Ni2Cu3Zn4Sn(0001) slab (R3m, no. 160) by RPBE => H adsorption energy (RPBE) 0.11 eV
Zr2In2C(0001) slab (P-3m1, no. 164), slab: large by RPBE => H adsorption energy (RPBE) 0.31 eV
RhTe2 (C2/m), (100) surface, slab: large by RPBE => H adsorption energy (RPBE) -0.21 eV, RPBE Ead(CH3) 0.98 eV, RPBE ΔΔE_ads (H − CH3) -1.19 eV
WP2 (C2/m), (20-1) surface by RPBE => H adsorption energy (RPBE) -0.11 eV
NiPtGe2(001) slab (Pmn21, no. 31) by RPBE => H adsorption energy (RPBE) -0.04 eV, RPBE Ead(CH3) 0.37 eV, RPBE ΔΔE_ads (H − CH3) -0.41 eV
MgPd2Ga (I4/mmm), (100) surface, slab: large by RPBE => H adsorption energy (RPBE) -0.24 eV, RPBE Ead(CO) -0.81 eV, RPBE ΔΔE_ads (H − CO) 0.57 eV
Ni3Al2(001) slab (P-1, no. 2) by RPBE => H adsorption energy (RPBE) -0.39 eV, RPBE Ead(OH) -0.42 eV, RPBE ΔΔE_ads (H − OH) 0.04 eV
Li3Au2Ge2(0001) slab (R-3m, no. 166) by RPBE => H adsorption energy (RPBE) 0.50 eV, Cl adsorption energy (RPBE) -1.53 eV, RPBE adsorption energy of H relative to that of Cl 2.02 eV
yttrium oxide (Y2O3) (R-3c, no. 167), (01-12) slab by RPBE => H adsorption energy (RPBE) 1.05 eV
Zr6SiBr12(10-11) slab (R-3, no. 148) by RPBE (remark: relaxed again to a c axis 9% longer than its try's) => H adsorption energy (RPBE) -0.33 eV
MgRh3Ge2(001) slab (Pnma, no. 62) by RPBE => H adsorption energy (RPBE) -0.26 eV, RPBE Ead(OH) -0.23 eV, RPBE ΔΔE_ads (H − OH) -0.04 eV
calcium orthovanadate (Ca3V2O8) (C2/m, no. 12), (201) slab by RPBE (remark: relaxed again to an a axis 6% longer than its try's) => H adsorption energy (RPBE) 0.56 eV